Calculated properties

We ran TM on LuPo (P6$_3$/mmc, hexagonal) (remark: doubtful) and found that its average electron speed at the Fermi level is 4.163 10⁵ m/s.